Relaxed structures from a DFT study of O on C's site at the 30° Shockley partial in C (Fd-3m)

They can include metastable forms and reference structures, such as a clean host or a free molecule. Learned potentials proposed many of the starting structures, and made any amorphous part.

The defect in the dipole's cell (C575O, charge -1, net moment 1 μB), relaxed in r2SCAN:
576
Lattice="13.4648 -12.3769 0.6472 12.7765 12.3769 -0.4994 0 0 10.0687" pbc="T T T"
C 7.855 5.923 -0.178
C 10.812 3.855 -0.057
C 16.624 4.378 -0.074
C 12.254 5.914 -0.054
C 16.612 5.91 -0.085
C 9.324 6.439 -0.111
C 18.057 6.427 -0.126
C 9.332 7.997 -0.094
C 9.403 1.784 -0.024
C 13.777 1.801 0.012
C 10.848 2.312 -0.017
C 15.214 2.319 -0.01
C 15.183 3.859 -0.043
C 12.266 4.371 -0.045
C 13.709 6.424 -0.049
C 13.716 7.965 -0.035
C 10.807 8.503 -0.04
C 15.169 8.471 -0.044
C 15.193 10.011 -0.008
C 10.839 10.056 0.009
C 12.325 10.555 0.031
C 8.117 -0.293 0.134
C 12.398 -0.261 0.085
C 9.508 0.238 0.076
C 13.83 0.256 0.065
C 8.142 -1.855 0.206
C 18.371 -4.373 0.305
C 6.737 -3.945 0.313
C 6.735 -2.457 0.303
C 19.823 -2.299 0.344
C 5.281 -4.432 0.376
C 19.834 -3.849 0.372
C 3.852 -1.86 0.468
C 21.3 -1.799 0.508
C 21.24 -0.33 0.478
C 3.888 -0.282 0.56
C 2.509 0.252 0.623
C 2.633 1.817 0.742
C 25.894 -0.255 0.758
C 24.491 0.286 0.79
C 4.133 2.318 0.804
C 4.163 3.864 0.864
C 21.691 2.37 0.991
C 21.69 3.9 1.01
C 5.645 4.36 0.977
C 7.12 6.452 1.044
C 20.268 0.367 1.127
C 20.267 1.854 1.09
C 8.607 3.846 1.138
C 18.795 4.396 1.114
C 18.786 5.921 1.11
C 6.028 -0.437 1.202
C 7.184 1.746 1.154
C 15.954 1.807 1.25
C 8.639 2.297 1.186
C 17.386 2.331 1.206
C 13.003 3.856 1.224
C 17.357 3.869 1.173
C 10.069 4.37 1.177
C 14.45 4.37 1.215
C 10.059 5.92 1.165
C 14.437 5.909 1.204
C 11.523 6.433 1.197
C 15.886 6.421 1.185
C 11.531 7.981 1.215
C 15.889 7.954 1.194
C 12.997 8.486 1.233
C 14.578 -0.256 1.332
C 18.932 -0.224 1.322
C 11.658 0.252 1.333
C 16.01 0.263 1.305
C 11.594 1.796 1.266
C 13.037 2.314 1.258
C 13.031 10.03 1.275
C 14.492 10.54 1.278
C 11.769 -10.526 1.379
C 13.219 -10.019 1.384
C 13.247 -8.478 1.429
C 14.707 -7.971 1.446
C 13.234 -3.858 1.441
C 13.2 -2.317 1.407
C 10.287 -1.816 1.418
C 14.642 -1.8 1.398
C 10.227 -0.271 1.36
C 7.348 0.203 1.351
C 10.356 -7.958 1.471
C 10.356 -6.427 1.481
C 14.715 -6.428 1.465
C 11.803 -5.911 1.461
C 16.177 -5.918 1.496
C 11.789 -4.375 1.451
C 16.166 -4.371 1.486
C 8.886 -3.885 1.497
C 17.627 -3.851 1.524
C 8.861 -2.346 1.465
C 17.597 -2.302 1.477
C 19.056 -1.762 1.51
C 19.117 -6.45 1.619
C 7.458 -5.943 1.562
C 7.451 -4.421 1.557
C 6.01 -1.911 1.55
C 20.586 -4.355 1.684
C 4.558 -3.918 1.657
C 4.573 -2.394 1.672
C 22.066 -3.836 1.792
C 22.073 -2.245 1.838
C 4.74 0.213 1.794
C 23.571 -1.755 1.913
C 1.79 -0.268 1.863
C 0.376 0.265 1.899
C 23.779 -0.162 2.042
O 22.566 0.507 2.081
C 4.867 1.766 2.059
C 22.454 1.899 2.207
C 6.387 2.249 2.303
C 6.386 3.826 2.285
C 20.963 4.406 2.294
C 7.855 5.925 2.338
C 19.53 2.383 2.369
C 19.515 3.898 2.353
C 7.859 4.359 2.355
C 16.627 4.376 2.441
C 16.613 5.91 2.43
C 9.324 6.442 2.402
C 18.059 6.426 2.389
C 9.331 8.003 2.417
C 18.144 0.278 2.538
C 9.394 1.783 2.495
C 13.78 1.8 2.528
C 18.111 1.828 2.462
C 10.845 2.31 2.5
C 15.217 2.318 2.505
C 10.811 3.854 2.459
C 15.185 3.858 2.473
C 12.266 4.371 2.471
C 12.254 5.915 2.461
C 13.71 6.425 2.466
C 13.718 7.967 2.48
C 10.805 8.508 2.467
C 15.174 8.474 2.472
C 15.205 10.016 2.506
C 10.834 10.061 2.517
C 12.32 10.557 2.548
C 13.921 -10.544 2.631
C 12.405 -0.26 2.6
C 16.737 -0.245 2.581
C 9.469 0.24 2.606
C 13.837 0.257 2.58
C 11.084 -9.972 2.678
C 15.392 -10.033 2.655
C 11.088 -8.455 2.712
C 15.428 -8.49 2.706
C 12.532 -7.953 2.701
C 12.534 -6.42 2.715
C 13.985 -5.91 2.719
C 9.617 -4.39 2.743
C 13.971 -4.371 2.71
C 11.056 -3.866 2.71
C 15.423 -3.856 2.722
C 11.025 -2.326 2.678
C 15.387 -2.314 2.682
C 8.119 -1.837 2.728
C 12.46 -1.805 2.654
C 16.831 -1.79 2.687
C 8.025 -0.301 2.661
C 16.901 -7.987 2.755
C 8.185 -6.448 2.796
C 16.911 -6.436 2.774
C 9.628 -5.923 2.753
C 18.381 -5.923 2.84
C 18.376 -4.362 2.825
C 6.717 -3.903 2.833
C 6.702 -2.356 2.824
C 5.278 -4.424 2.892
C 19.848 -3.826 2.894
C 19.838 -2.26 2.878
C 3.886 -1.859 2.982
C 21.35 -1.733 3.142
C 3.993 -0.302 3.064
C 2.557 0.247 3.123
C 25.883 -0.254 3.292
C 24.474 0.287 3.333
C 2.645 1.812 3.254
C 4.138 2.31 3.317
C 4.166 3.862 3.378
C 21.682 2.371 3.513
C 21.688 3.901 3.526
C 5.646 4.359 3.492
C 21.333 -0.32 3.634
C 20.197 0.415 3.565
C 20.246 1.877 3.604
C 18.792 4.399 3.636
C 18.785 5.922 3.628
C 7.12 6.45 3.56
C 7.162 1.738 3.681
C 8.632 2.291 3.705
C 17.381 2.333 3.726
C 8.604 3.843 3.655
C 13.003 3.856 3.739
C 17.354 3.871 3.693
C 10.068 4.368 3.693
C 14.45 4.37 3.73
C 10.059 5.919 3.68
C 14.437 5.908 3.72
C 11.523 6.432 3.711
C 15.884 6.42 3.701
C 11.533 7.98 3.727
C 15.887 7.951 3.712
C 12.999 8.484 3.747
C 18.9 -0.204 3.809
C 11.662 0.252 3.842
C 16.003 0.264 3.831
C 11.595 1.797 3.781
C 15.95 1.808 3.77
C 13.038 2.314 3.773
C 13.033 10.027 3.788
C 14.495 10.539 3.79
C 11.764 -10.525 3.915
C 13.217 -10.018 3.911
C 13.199 -2.317 3.926
C 10.289 -1.816 3.929
C 14.64 -1.8 3.918
C 10.235 -0.27 3.867
C 14.574 -0.256 3.856
C 7.272 0.201 3.935
C 13.246 -8.477 3.95
C 10.355 -7.957 3.992
C 14.706 -7.97 3.966
C 10.355 -6.427 4
C 14.715 -6.427 3.983
C 11.802 -5.911 3.979
C 16.177 -5.917 4.014
C 11.788 -4.374 3.97
C 16.167 -4.369 4.003
C 8.887 -3.885 4.007
C 13.233 -3.858 3.959
C 17.628 -3.847 4.042
C 8.863 -2.347 3.976
C 17.595 -2.297 3.996
C 19.05 -1.743 4.025
C 19.118 -6.45 4.135
C 7.458 -5.943 4.069
C 7.451 -4.422 4.063
C 20.591 -4.359 4.203
C 4.553 -3.922 4.178
C 4.563 -2.402 4.207
C 5.984 -1.908 4.16
C 22.075 -3.862 4.317
C 22.104 -2.318 4.381
C 23.597 -1.807 4.439
C 1.801 -0.27 4.37
C 4.661 0.219 4.377
C 0.385 0.261 4.407
C 5.972 -0.435 4.524
C 23.692 -0.247 4.565
C 4.846 1.775 4.588
C 22.253 0.282 4.66
C 22.362 1.846 4.729
C 6.38 2.259 4.823
C 6.383 3.828 4.803
C 20.961 4.413 4.813
C 19.527 2.379 4.899
C 19.514 3.903 4.88
C 7.858 4.357 4.872
C 7.856 5.92 4.855
C 16.611 5.911 4.947
C 9.328 6.432 4.921
C 18.056 6.428 4.905
C 9.339 7.983 4.938
C 9.403 1.784 5.01
C 13.776 1.801 5.045
C 18.11 1.833 4.985
C 10.849 2.312 5.016
C 15.212 2.32 5.023
C 10.813 3.855 4.975
C 15.181 3.86 4.99
C 12.267 4.371 4.987
C 16.622 4.379 4.958
C 12.254 5.914 4.977
C 13.71 6.424 4.983
C 13.717 7.964 4.997
C 10.815 8.492 4.988
C 15.169 8.471 4.989
C 10.855 10.035 5.038
C 15.192 10.01 5.026
C 13.926 -10.547 5.147
C 12.397 -0.261 5.119
C 16.746 -0.243 5.109
C 9.509 0.238 5.11
C 13.83 0.257 5.099
C 18.169 0.289 5.062
C 12.329 10.548 5.064
C 11.041 -10.018 5.199
C 15.395 -10.035 5.171
C 11.069 -8.477 5.231
C 15.429 -8.491 5.222
C 12.522 -7.965 5.219
C 12.529 -6.426 5.233
C 13.983 -5.913 5.236
C 13.97 -4.372 5.227
C 11.054 -3.864 5.228
C 15.423 -3.857 5.239
C 11.022 -2.324 5.195
C 15.386 -2.313 5.2
C 8.142 -1.855 5.24
C 12.457 -1.804 5.172
C 16.833 -1.788 5.207
C 8.117 -0.293 5.167
C 16.902 -7.989 5.271
C 8.183 -6.439 5.313
C 16.912 -6.436 5.29
C 9.627 -5.919 5.271
C 9.615 -4.387 5.26
C 18.378 -4.36 5.341
C 6.736 -3.945 5.346
C 6.735 -2.458 5.337
C 18.382 -5.924 5.356
C 5.28 -4.432 5.407
C 19.852 -3.827 5.411
C 19.849 -2.25 5.394
C 3.852 -1.861 5.501
C 21.382 -1.772 5.644
C 3.888 -0.282 5.594
C 2.509 0.251 5.658
C 25.884 -0.261 5.795
C 24.466 0.267 5.83
C 2.634 1.816 5.777
C 4.133 2.317 5.839
C 21.534 -0.212 5.936
C 4.163 3.864 5.898
C 21.671 2.388 6.033
C 21.684 3.91 6.047
C 5.645 4.359 6.011
C 18.781 5.933 6.145
C 7.12 6.445 6.076
C 6.028 -0.438 6.235
C 7.184 1.745 6.188
C 20.23 1.909 6.155
C 8.639 2.296 6.22
C 17.373 2.341 6.242
C 8.608 3.844 6.171
C 17.35 3.879 6.209
C 10.071 4.366 6.211
C 14.449 4.371 6.249
C 18.786 4.418 6.151
C 10.062 5.913 6.199
C 14.437 5.909 6.238
C 11.525 6.427 6.231
C 15.885 6.421 6.219
C 11.536 7.972 6.249
C 15.888 7.954 6.228
C 18.889 -0.209 6.35
C 15.995 0.266 6.347
C 11.593 1.797 6.3
C 15.945 1.811 6.287
C 13.036 2.315 6.292
C 13.003 3.857 6.258
C 13 8.481 6.267
C 13.035 10.024 6.31
C 14.493 10.537 6.312
C 11.756 -10.541 6.422
C 13.212 -10.026 6.423
C 13.198 -2.318 6.443
C 14.638 -1.8 6.435
C 10.227 -0.271 6.395
C 14.57 -0.255 6.371
C 7.348 0.202 6.385
C 11.657 0.253 6.368
C 13.243 -8.483 6.465
C 10.352 -7.959 6.508
C 14.705 -7.973 6.482
C 10.354 -6.427 6.517
C 14.714 -6.429 6.5
C 11.801 -5.912 6.496
C 16.177 -5.919 6.53
C 11.788 -4.375 6.486
C 16.166 -4.371 6.52
C 8.886 -3.883 6.531
C 13.233 -3.859 6.476
C 8.861 -2.346 6.499
C 17.594 -2.301 6.512
C 10.287 -1.815 6.452
C 19.053 -1.752 6.544
C 20.22 0.433 6.493
C 7.456 -5.937 6.596
C 7.451 -4.418 6.591
C 17.628 -3.849 6.559
C 6.01 -1.911 6.584
C 19.118 -6.452 6.652
C 20.593 -4.366 6.717
C 4.557 -3.918 6.691
C 4.573 -2.395 6.705
C 22.078 -3.873 6.829
C 4.741 0.212 6.828
C 22.11 -2.329 6.886
C 1.787 -0.271 6.897
C 0.37 0.259 6.933
C 23.614 -1.82 6.952
C 23.748 -0.256 7.071
C 22.368 0.275 7.131
C 4.868 1.765 7.093
C 22.395 1.853 7.234
C 6.387 2.247 7.337
C 6.386 3.823 7.319
C 20.961 4.422 7.33
C 19.508 2.448 7.401
C 19.504 3.936 7.392
C 7.859 4.355 7.389
C 7.855 5.917 7.372
C 9.328 6.429 7.438
C 18.057 6.433 7.425
C 9.394 1.783 7.53
C 18.098 1.847 7.498
C 10.845 2.31 7.535
C 15.213 2.321 7.542
C 10.811 3.853 7.494
C 15.182 3.861 7.509
C 12.266 4.37 7.507
C 16.623 4.381 7.478
C 12.255 5.913 7.497
C 16.611 5.914 7.467
C 13.711 6.424 7.502
C 9.337 7.977 7.454
C 13.719 7.965 7.516
C 10.813 8.489 7.508
C 15.174 8.473 7.507
C 15.206 10.015 7.541
C 12.402 -0.26 7.636
C 16.726 -0.243 7.625
C 9.469 0.24 7.641
C 13.833 0.257 7.617
C 18.123 0.283 7.57
C 13.777 1.802 7.564
C 10.85 10.032 7.559
C 12.325 10.547 7.585
C 13.918 -10.55 7.665
C 11.053 -10.015 7.708
C 15.39 -10.035 7.69
C 11.073 -8.476 7.744
C 15.426 -8.492 7.74
C 12.523 -7.965 7.734
C 12.529 -6.426 7.749
C 13.97 -4.373 7.744
C 11.056 -3.865 7.745
C 11.025 -2.325 7.713
C 15.385 -2.315 7.716
C 12.459 -1.804 7.689
C 16.83 -1.79 7.723
C 8.025 -0.301 7.695
C 16.901 -7.989 7.789
C 8.185 -6.439 7.831
C 16.911 -6.437 7.807
C 9.629 -5.919 7.788
C 13.982 -5.914 7.753
C 9.617 -4.387 7.777
C 15.422 -3.858 7.756
C 8.119 -1.836 7.762
C 18.381 -5.926 7.873
C 5.277 -4.42 7.927
C 18.378 -4.363 7.856
C 6.717 -3.901 7.868
C 19.854 -3.836 7.923
C 6.702 -2.355 7.858
C 19.854 -2.267 7.901
C 3.887 -1.86 8.016
C 21.398 -1.787 8.123
C 3.993 -0.302 8.098
C 2.556 0.246 8.156
C 20.277 0.423 8.199
C 25.875 -0.262 8.323
C 21.605 -0.226 8.317
C 2.645 1.811 8.287
C 24.457 0.265 8.359
C 4.138 2.309 8.35
C 4.166 3.86 8.411
C 21.684 2.388 8.531
C 5.645 4.357 8.526
C 20.261 1.897 8.575
C 21.69 3.91 8.558
C 7.118 6.443 8.593
C 7.162 1.738 8.716
C 8.632 2.29 8.74
C 8.604 3.842 8.691
C 17.353 3.876 8.73
C 10.069 4.367 8.73
C 18.79 4.412 8.674
C 10.059 5.916 8.718
C 18.783 5.93 8.667
C 15.884 6.421 8.738
C 15.887 7.952 8.748
C 18.97 -0.212 8.798
C 11.595 1.797 8.816
C 15.949 1.81 8.807
C 13.037 2.315 8.81
C 17.379 2.338 8.762
C 13.003 3.857 8.776
C 14.449 4.371 8.767
C 14.437 5.909 8.757
C 11.524 6.43 8.751
C 11.533 7.977 8.769
C 12.999 8.483 8.785
C 13.035 10.026 8.825
C 14.496 10.538 8.826
C 11.753 -10.543 8.939
C 13.21 -10.026 8.94
C 10.234 -0.27 8.902
C 14.573 -0.256 8.892
C 11.66 0.253 8.877
C 16.001 0.264 8.867
C 13.242 -8.483 8.982
C 10.355 -7.958 9.022
C 14.704 -7.973 8.998
C 10.356 -6.427 9.033
C 14.713 -6.429 9.017
C 11.802 -5.912 9.013
C 16.176 -5.919 9.047
C 11.788 -4.375 9.003
C 16.167 -4.37 9.036
C 8.887 -3.884 9.042
C 13.233 -3.859 8.993
C 8.863 -2.346 9.01
C 13.198 -2.318 8.96
C 17.6 -2.297 9.022
C 10.289 -1.815 8.964
C 14.64 -1.8 8.953
C 19.068 -1.756 9.048
C 7.271 0.201 8.97
C 7.458 -5.939 9.106
C 7.451 -4.419 9.099
C 17.63 -3.85 9.074
C 19.116 -6.455 9.168
C 20.586 -4.372 9.233
C 4.553 -3.921 9.215
C 4.563 -2.401 9.243
C 5.984 -1.907 9.195
C 22.071 -3.875 9.34
C 22.087 -2.34 9.385
C 1.801 -0.271 9.402
C 4.661 0.219 9.411
C 0.386 0.261 9.437
C 23.594 -1.815 9.472
C 5.972 -0.435 9.559
C 23.698 -0.255 9.604
C 22.261 0.267 9.632
C 4.846 1.775 9.622
C 22.364 1.834 9.753
C 6.382 3.828 9.838
C 20.966 4.409 9.845
C 6.38 2.26 9.858
C 19.547 2.355 9.908
C 19.525 3.891 9.901
C 7.858 4.358 9.908
C 18.127 1.825 10.011
C 16.766 -0.246 10.127
C 18.209 0.287 10.076
C 13.926 -10.547 10.177
C 11.043 -10.023 10.222
C 15.394 -10.036 10.203
C 11.022 -2.325 10.23
C 15.391 -2.313 10.232
C 12.457 -1.805 10.207
C 16.842 -1.789 10.236
C 11.068 -8.479 10.26
C 15.428 -8.492 10.255
C 12.522 -7.967 10.251
C 16.901 -7.991 10.305
C 8.184 -6.441 10.348
C 12.529 -6.426 10.266
C 16.91 -6.44 10.324
C 9.628 -5.919 10.305
C 13.983 -5.914 10.27
C 9.615 -4.387 10.294
C 13.971 -4.372 10.261
C 11.055 -3.864 10.262
C 15.425 -3.857 10.272
C 18.377 -5.93 10.39
